Formula, Space group, Case, Functional, Remark, Result, experimental value
orthorhombic SnNiCuAg, "Pmmm, No. 47", constrained to the AgCuPdSn lattice, PBEsol, -, electronic density of states near the Fermi level (within about 0.2 eV) 0.513 states/eV per atom; ⟨vF⟩ 6.334 10⁵ m/s; maximum local spin moment 0.000 μB, -
HfTiRh6In4, Amm2, -1% biaxial strain in the (001) plane, PET-MAD-S 1.6 (machine-learned potential), doubtful: it relaxed to a cell whose proportions differ from the given one's by over 8%, strain energy 2.670 meV per atom; average in-plane stress (tensile positive) -2.606 GPa, -
tetragonal Sn3PdP4, "I-42m, No. 121", -, PBEsol, -, formation energy -0.1 eV per atom, -
Ni4ZnO8, R-3m, -, PBEsol, -, average volume per atom 10 A^3/atom, -
trigonal InSeBr, "P3m1, No. 156", -, HSEsol, -, theoretical energy band gap 2.5 eV, -
trigonal SnNb3S5Se3, "P3m1, No. 156", -, r2SCAN, -, electronic density of states near the Fermi level (within about 0.4 eV) 0.487 states/eV per atom, -
hexagonal CoNi3, "P6_3/mmc, No. 194", -, LDA, -, magnetization M 0.9 μ_B/atom, "Co0.25Ni0.75 (alloy, Fm-3m): saturation moment per atom 0.89 μB"
orthorhombic Au2La, "Cmmm, No. 65", -, PBEsol, -, electronic density of states near the Fermi level (within about 0.4 eV) 0.718 states/eV per atom, -
tetragonal InRh2Nb2Sb, "I-42d, No. 122", -, MS0, -, formation energy -0.6 eV per atom, -
triclinic In3ZnAsTe4, "P1, No. 1", -, HSE06, -, theoretical lowest direct bandgap 1.380 eV, -
tetragonal In3CuLu4, "P4/mmm, No. 123", -, PET-OMat-S (machine-learned potential), -, incompressibility 62 GPa, -
trigonal TiZr2Se3Te3, "P3m1, No. 156", -, rev-vdW-DF2, -, electronic density of states near the Fermi level (within about 0.2 eV) 0.327 states/eV per atom, -
tetragonal AlGaAs2, "P-4m2, No. 115", strained +3.6% in shear between [100] and [001], HSE03, -, theoretical lowest direct bandgap 1.662 eV, -
cubic SnPb7Se8, "Fm-3m, No. 225", -0.5% equibiaxial strain in (001), r2SCAN-L, -, average volume per atom 29 A^3/atom, -
LaAg3Al2, P6/mmm, -, PBEsol, -, electronic density of states near the Fermi level (within about 0.2 eV) 0.533 states/eV per atom, -
rhombohedral GaRhRuMn, "R3m, No. 160", under 3 GPa pressure, r2SCAN, -, magnetization M 0.0 μ_B/atom, -
IrGa, Pnma, -, PBEsol, -, electronic density of states near the Fermi level (within about 0.4 eV) 0.602 states/eV per atom; Voigt–Reuss–Hill shear modulus 50.31 GPa; Hill-averaged Young's modulus 138.7 GPa; Poisson's ratio (Hill) 0.378; polycrystalline longitudinal sound velocity 4.169 km/s; transverse acoustic velocity vT in polycrystalline form 1.844 km/s, -
trigonal InBAs2, "P3m1, No. 156", -, PBEsol, -, formation energy 0.3 eV per atom, -
orthorhombic Mn2KH7, "Cmmm, No. 65", -, r2SCAN, -, formation energy -0.1 eV per atom, -
cubic CoTaSi, "F-43m, No. 216", -, PBEsol, -, electron effective mass 1.45 m_e, -
Mn6PtAl, Pm-3, -, MACE-MPA-0 (machine-learned potential), -, formation energy -0.1 eV per atom, -
monoclinic NbTa3C5, "Cm, No. 8", -, PBEsol+DMFT, -, largest paramagnetic-state d-shell local moment at long times 0.060 μB; max. instantaneous d moment 1.626 μB; quasiparticle mass enhancement factor m*/mb 1.008, -
monoclinic ScYN2, "C2, No. 5", -, r2SCAN, -, hole eff. mass (directional harmonic avg.) 0.373 m_e, -
triclinic AuRb4I2Cl, "P-1, No. 2", -, PET-OMat-S (machine-learned potential), -, average volume per atom 47 A^3/atom, -